Computed values

Within HSE, F_O in a-InGaZnO4 (cooling rate 270 K/ps) (site average) (remark: a learned potential made the glass; not checked against measurements; some of its traps are shallow in r2SCAN, and may ionise in a larger cell) is found to have a transition level (+1/-1) below Ec of -0.60 eV.